Calculated properties

SevenNet-l3i5 (machine-learned potential) gives ZnAl2Se4 in P-42m (+0.75% uniaxial strain along [110]) a total energy per atom referenced to zero strain of 0.303 meV/atom and a uniaxial stress σ (positive in tension) of 0.525 GPa.
PET-OMat-S (machine-learned potential) gives Mg$_{2}$CdZn$_{3}$Te$_{6}$ in No. 156 (under biaxial strain of +2.4% in the (0001) plane, other dimensions fixed) a total energy per atom referenced to zero strain of 9.609 meV/atom and a ⟨σ$_{∥}$⟩ (tension positive) of 1.885 GPa.
SevenNet-l3i5 (machine-learned potential) gives InAl$_{4}$N$_{2}$P$_{3}$ in No. 160 (ε$_{biax}$ = +2% in the (10$\bar{1}$0) plane) a total energy per atom referenced to zero strain of 5.712 meV/atom and a ⟨σ$_{∥}$⟩ (tension positive) of 2.688 GPa.
r2SCAN+rVV10 gives Sn2Ge2SSe3 in Pm (+3% biaxial strain in the (001) plane) a total energy per atom referenced to zero strain of 10.38 meV/atom and a ⟨σ$_{∥}$⟩ (tension positive) of 2.079 GPa.
GFN1-xTB (tight binding) predicts that 2H-indium arsenide (uniaxial ε_[0001] = +1.6%, ε$_{⊥}$ = 0) has a total energy per atom referenced to zero strain of 2.011 meV/atom and a uniaxial stress σ (positive in tension) of 1.435 GPa.
GGA-PBEsol gives spinel zinc gallate in No. 227 (-1% [111] uniaxial strain) a total energy per atom referenced to zero strain of 0.898 meV/atom and a uniaxial stress σ (positive in tension) of -2.765 GPa.
r2SCAN meta-GGA gives red lead in No. 55 (+1.5% [010] uniaxial strain) a total energy per atom referenced to zero strain of 1.051 meV/atom and a uniaxial stress σ (positive in tension) of 1.291 GPa.
SOGGA gives Mg$_{2}$ZnCdSe$_{4}$ in No. 8 (ε$_{biax}$ = +2% in the (010) plane) a total energy per atom referenced to zero strain of 5.162 meV/atom and a ⟨σ$_{∥}$⟩ (tension positive) of 1.698 GPa.
GGA-PBEsol gives AlBAs$_{2}$ in No. 115 (ε$_{biax}$ = -0.75% in the (001) plane) a total energy per atom referenced to zero strain of 1.111 meV/atom and a ⟨σ$_{∥}$⟩ (tension positive) of -1.342 GPa.
GGA-PBEsol gives GaAlP2 in P3m1 (+3% uniaxial strain along [11-20], other dimensions held) a total energy per atom referenced to zero strain of 8.406 meV/atom and a uniaxial stress σ (positive in tension) of 4.352 GPa.
r2SCAN meta-GGA predicts that GeSe2 in I-42d (-1.5% biaxial strain in the (110) plane) has a total energy per atom referenced to zero strain of 1.559 meV/atom and a ⟨σ$_{∥}$⟩ (tension positive) of -0.594 GPa.
Stillinger-Weber (force field) predicts that wurtzite cadmium sulfide (uniaxial ε_[0001] = +2%, ε$_{⊥}$ = 0) has a total energy per atom referenced to zero strain of 3.731 meV/atom and a uniaxial stress σ (positive in tension) of 2.364 GPa.
MACE-MPA-0 (machine-learned potential) predicts that BeZnS2 in R3m (-0.8% biaxial strain in the (0001) plane) has a total energy per atom referenced to zero strain of 1.142 meV/atom and a ⟨σ$_{∥}$⟩ (tension positive) of -1.337 GPa.